Calculated properties

Formula, Case, Method, Remark, Internal electric field along the film normal (positive along the polarization) [MV/cm]
short-circuited Au(111)/wurtzite AlN(0001)/Au(111) capacitor, "ferroelectric: 8 cation layers, single domain, electrodes: FCC Au strained to the ferroelectric, interfaces: abrupt", PBEsol in Quantum ESPRESSO on r²SCAN+rVV10 geometries, not checked against measurements; the electrode is strained by up to 6.6%, -5.9